weberite-type Cd2Sb2O7
functional: r²SCAN+rVV10
ρ: 7.11 g/cm^3
energy relative to competing phases: 12 meV/atom
atomisation energy per atom: 4.16 eV/atom

RbCu3S2 (No. 12)
functional: r2SCAN
cell volume per atom: 19 Å³ per atom